GdAl0.375Sc0.625O3 (Pnma), random alloy / DFT (r2SCAN) / mean magnitude of m_s(Gd) inside atomic spheres 6.85 μB
orthorhombic LiGe2N3 (No. 36), (100) surface plane, terminated by N over Ge, from the bulk band edges / hybrid DFT (HSE06) / E_vac − E_CBM 3.21 eV